Calculated properties

According to r²SCAN+rVV10, wurtzite ZnO(0001) hydroxylated with 5.6 bridging OH per nm², after adsorption of 0.9 HCl per nm² (1.08 nm^2 surface supercell) (remark: a rebuilt layer, which a real surface needn't reach; the polar slab has an unscreened field) has a mean Bader charge of added Cl bonded to 3 Zn of -0.70 e and a d(Cl-Zn), mean for added Cl bonded to 3 Zn of 2.617 Å. At the ωB97X-D3(BJ) level, gaseous NbBr2⁺ (triplet, cation of: niobium dibromide) shows a central atom–ligand distance d(Nb–Br) of 2.331 Å and a Br–Nb–Br valence angle of 117 deg. At the B3LYP-D4/C-PCM level, the second transition state in the aqueous cleavage of the Si-Cl bond of SiCl2(OH)-Cl by water (helped by HF) (3 further explicit waters, etchant at 1 mol/L, associative path; at this point: 2 H transfers) shows an internuclear distance of the scissile Si–Cl bond to the leaving group of 2.110 Å and an abs(ν_imag) of 447 1/cm. According to rev-vdW-DF2, the band of the rock of CH3 bonded to N (mixed with the antisymmetric N-C stretch of CH3 bonded to N; skeletal bend at Hf bonded to N and six O; the 3rd highest in wavenumber of 3 such; one mode per cell) at the reacting site after the step SiMe3(NMe2) → SiMe3* + NMe2* on clean (-111) facet of m-HfO2 (supercell cross-section 1.3 nm²) (remark: such values missed their lab check in r2SCAN+rVV10; the product may have lower forms) has an ω_harm of 1012 1/cm. According to r²SCAN+rVV10, the reaction Ca* + F* + CH3COOH(g) → Ca(CH3COO)* + HF(g) at a top Ca atom (originally bonded to 7 F) on CaF2(111) slab (1.52 nm^2 surface supercell) (remark: not checked against measurements) has a reaction energy ΔE for taking up the ligand of 0.14 eV. At the DD-RSH-CAM level, H at the F position (HF) in trigonal yttrium oxyfluoride (remark: a charge may not be stable; the carriers may be the host's own; the host's gap may be too wide) shows a (0/-) acceptor level above the valence band of 7.45 eV, a (0/-) acceptor level below the conduction band of 1.07 eV, a (-/2-) double acceptor level above the valence band of 7.61 eV and a (-/2-) double acceptor level below the conduction band of 0.91 eV. According to ωB97M-V/SMD//B3LYP-D4, H3O⁺-assisted cleavage of the Si–N bond by HF in water for the Si(CH3)(OH)2-NHSiH3 cluster model of SiCN (associative mechanism, 3 additional explicit waters, preformed etchant complex at 1 mol/L) (remark: this method missed its lab check; ωB97M-V's Si-N barriers are far below those from measured etch rates) has a gas-phase electronic energy component of the Gibbs free energy of activation at 25 °C of -127.7 kJ/mol, a continuum solvation contribution to ΔG‡ at 25 °C of 79.7 kJ/mol, a zero-point component ΔE_ZPE of the Gibbs activation energy at 25 °C of 13.6 kJ/mol, a ΔH‡_thermal (25 °C, excl. ZPE) of 0.0 kJ/mol and an entropic barrier −TΔS‡ at 25 °C of 55.5 kJ/mol. According to r²SCAN+rVV10, Lu-doped polar orthorhombic ZrO2 (Pca2₁) with Lu on 6.25% of cation sites and charge-compensating vacancies on 1.56% of O sites ((111) thin film under 0% epitaxial strain, equal biaxial, one Zr30Lu2O63 SQS supercell, single-domain, Cartesian 1 along the longest lattice vector of the polar cell, 3 along +P with fluorite as the zero of polarization) (remark: not checked against measurements) has a clamped-film piezoelectric coefficient d33,f along the film normal of -1.63 pm/V. According to r2SCAN, the V_O+H complex in a-InZnO with In:Zn = 1:2 (q = +1, H–In = 1.84 Å, H–Zn = 1.87 Å, nearest O at 2.45 Å from H) (remark: a learned potential made the glass; this method's wavenumbers just missed their lab check) has a highest harmonic wavenumber of H of 1481 1/cm and a Bader atomic charge of H of -0.45 e. At the PBE0-D3(BJ) level, the gas-phase reaction BiH2Et → BiH3 + C2H4 (remark: not checked against measurements) shows a reaction enthalpy at 298 K of 112.7 kJ/mol and an entropy change of the reaction at 298 K and 1 bar of 136 J/(mol K). According to HSE06 on r²SCAN geometries, an O atom (bonded to 2 In and 1 Ga at 1.83 to 2.10 Å) in a-InGaZnO4 (low density, 5.24 g/cc) (quenched sample no. 8, free of defects) (remark: such values missed their lab check; a learned potential made the glass) has a C_Q(¹⁷O) of 5.68 MHz. At the r2SCAN level, V_O + H near the interface of a-SiO2 on a-InGaZnO4 (model 2) (0.5 Å into the a-SiO2 from interface 2) (remark: one site in one model; includes a wider rearrangement of the stack; the passivant doesn't stay bonded at the defect; its depth differs with its charge; not checked against measurements) shows a binding energy (positive if bound) relative to interstitial H 5.0 Å into the amorphous SiO2, Fermi level at the VBM of amorphous InGaZnO4 of 0.69 eV.